Compound & Symmetry & expt. & Functional & Result \\
\hline
Rb2NaScF6 & Fm-3m & - & r2SCAN & electronic permittivity 2.14 \\
InVO4 & I41/amd & - & r2SCAN & electronic permittivity 4.44; lowest optical vibration 47 cm⁻¹; highest vibration at Γ, with the longitudinal shift 954 cm⁻¹; width of negative permittivity between 770 and 1250 cm⁻¹ 156 cm⁻¹ \\
potassium tetrasilicate & #176 & - & r2SCAN & electronic permittivity 2.61; lowest optical vibration 90 cm⁻¹; highest vibration at Γ, with the longitudinal shift 1206 cm⁻¹; polar coupling factor 1/ε∞ − 1/ε0 0.239 \\
Rb2PdSe2 & Immm & - & r2SCAN & electronic permittivity 5.71 \\
LaTeCl & Pnma & - & r2SCAN & electronic permittivity 7.40 \\
zinc molybdate & #2 & - & r2SCAN & electronic permittivity 3.55; lowest optical vibration at Γ 53 cm⁻¹; highest vibration at Γ, with the longitudinal shift 1004 cm⁻¹; mean frequency of the polar vibrations 191 cm⁻¹; ions' part of the static permittivity 5.0 \\
lead bismuth oxyiodide & #107 & - & r2SCAN & electronic permittivity 6.47; lowest optical vibration at Γ 54 cm⁻¹; highest vibration at Γ, with the longitudinal shift 480 cm⁻¹; mean frequency of the polar vibrations 69 cm⁻¹ \\
IrAsSe & #198 & - & r2SCAN & electronic permittivity 15.11 \\
potassium metaborate & #167 & - & r2SCAN & electronic permittivity 2.35 \\
spinel ZnSc2O4 & - & - & r2SCAN & electronic permittivity 4.15; lowest optical vibration at Γ 117 cm⁻¹; highest vibration at Γ, with the longitudinal shift 673 cm⁻¹ \\
ordered Cs0.4K1.6UO4 & #139 & - & r2SCAN & electronic permittivity 3.63 \\
KBH4 & F-43m & - & r2SCAN & electronic permittivity 2.06; lowest optical vibration at Γ 198 cm⁻¹; highest vibration at Γ, with the longitudinal shift 2397 cm⁻¹ \\
CsPaO3 & #221 & - & r2SCAN & electronic permittivity 4.59; lowest optical vibration at Γ 111 cm⁻¹; highest vibration at Γ, with the longitudinal shift 627 cm⁻¹ \\
LiRaF3 & #221 & - & r2SCAN & electronic permittivity 2.56 \\
CsKPtP2 & #63 & - & r2SCAN & electronic permittivity 7.18 \\
LiScMg2Sn2 & #115 & - & r2SCAN & electronic permittivity 13.27 \\
Ca2AuAs & #225 & - & r2SCAN & electronic permittivity 27.42; lowest optical vibration at Γ 68 cm⁻¹; highest vibration at Γ, with the longitudinal shift 192 cm⁻¹ \\
zinc selenocyanate & #82 & - & r2SCAN & electronic permittivity 3.32; lowest optical vibration at Γ 54 cm⁻¹; highest vibration at Γ, with the longitudinal shift 2214 cm⁻¹ \\
KAlSi2O6 & #5 & KAlSi2O6 (leucite, I41/a): electronic permittivity 2.27 (above 10^12 Hz) & r2SCAN & electronic permittivity 2.20; lowest optical vibration 47 cm⁻¹; highest vibration at Γ, with the longitudinal shift 1216 cm⁻¹; polar coupling factor 1/ε∞ − 1/ε0 0.241 \\
LiBeSnF7 & #14 & - & r2SCAN & electronic permittivity 1.73 \\
Ca2PdTiO6 & #146 & - & r2SCAN & electronic permittivity 5.36; lowest optical vibration at Γ 174 cm⁻¹; highest vibration at Γ, with the longitudinal shift 659 cm⁻¹; mean frequency of the polar vibrations 269 cm⁻¹ \\
Pr2ScRhO6 & #26 & - & r2SCAN & electronic permittivity 6.52; lowest optical vibration 63 cm⁻¹; highest vibration at Γ, with the longitudinal shift 687 cm⁻¹; largest principal refractive index 2.67; largest principal Born charge of Sc 4.93 e \\
beta-trilithium phosphate & #31 & - & r2SCAN & electronic permittivity 2.45 \\
AuScS2 & #166 & - & r2SCAN & electronic permittivity 7.28 \\